Simulation summary

We ran r2SCAN meta-GGA on a neutral N vacancy (site 3 of 4) in Ga3Al3N4P2 [P3m1] (36-atom cell, from the pure elements) and found that its formation energy is 4.24 eV.
We ran DFT (PBEsol) on neutral antisite tungsten on the tellurium sublattice (W_Te) (site 1 of 4) in WMo3S4Te4 [Cm] (24-site supercell, all Δμ = 0 relative to the elemental phases) (remark: doubtful: it includes the strain energy of another functional's geometry) and found that its formation energy is 4.51 eV.
When a neutral H interstitial in La8SiGe5 [I-4] (28-atom cell, from the pure elements) is calculated with DFT (PBEsol), the formation energy is -0.28 eV.
When a neutral Tl vacancy in PdAgTl2Cl6 [Fm-3m] (40-atom cell, from the pure elements) is calculated with r2SCAN+SOC (remark: doubtful: it includes the strain energy of another functional's geometry), the formation energy is 1.93 eV.
We ran r2SCAN+SOC on a neutral H interstitial in TiWMn4 [F-43m] (24-atom cell, from the pure elements) (remark: doubtful: it includes the strain energy of another functional's geometry) and found that its formation energy is 0.31 eV.
We ran PET-OMat-S (machine-learned potential) on a neutral Cs vacancy in Cs2MgCrH6 [P-3m1] (30-atom cell, from the pure elements) and found that its formation energy is 0.30 eV.
We ran WC on neutral antisite rubidium on the cesium sublattice (Rb_Cs) in CsRbMg2Bi2 [P4mm] (48-site supercell, all Δμ = 0 relative to the elemental phases) (remark: doubtful: it includes the strain energy of another functional's geometry) and found that its formation energy is 0.19 eV.
We ran MACE-MPA-0 (machine-learned potential) on neutral antisite rhodium on the cobalt sublattice (Rh_Co) in RhCo3Sb12 [R-3] (32-site supercell, all Δμ = 0 relative to the elemental phases) and found that its formation energy is -0.84 eV.
We ran SevenNet-0 (machine-learned potential) on a neutral Mn vacancy (next to 4 Co and 8 Ni) in Mn2CoNi5 [P4/mmm] (32-atom cell, from the pure elements) and found that its formation energy is 1.56 eV.
When neutral carbon in an interstitial position (C_i) in WPt12 [Im-3] (26-site supercell, μ_W at the W-rich limit) is calculated with HSE06 hybrid DFT (remark: doubtful: it includes the strain energy of another functional's geometry), the formation energy is 1.60 eV.
When the neutral sulfur self-interstitial (S_i) in CaLa5S8 [I-4] (28-site supercell, all Δμ = 0 relative to the elemental phases) is calculated with r2SCAN+SOC (remark: doubtful: it includes the strain energy of another functional's geometry), the formation energy is 0.38 eV.
We ran DFT (PBEsol) on a neutral Ir interstitial in La2TiIr4Ge3 [P-4m2] (30-atom cell, from the pure elements) and found that its formation energy is 2.26 eV.
When a neutral W interstitial in Nb3WAl2C2 [P3m1] (32-atom cell, from the pure elements) is calculated with MACE-MPA-0 (machine-learned potential), the formation energy is 2.68 eV.
We ran HSE06 hybrid DFT on a neutral arsenic monovacancy (V_As) (5-fold site) in La2Pd4As3Te [P-4m2] (30-site supercell, all Δμ = 0 relative to the elemental phases) (remark: doubtful: it includes the strain energy of another functional's geometry) and found that its formation energy is 2.69 eV.
We ran HSE06 hybrid DFT on a neutral gadolinium monovacancy (V_Gd) (site 2 of 2) in Gd2ZnO4 [C2/m] (28-site supercell, all Δμ = 0 relative to the elemental phases) (remark: doubtful: it includes the strain energy of another functional's geometry) and found that its formation energy is 14.80 eV.
We ran DFT (PBEsol) on a neutral Zn vacancy (13-fold site) in Au2CuZn4 [R-3m] (28-atom cell, from the pure elements) and found that its formation energy is 0.93 eV.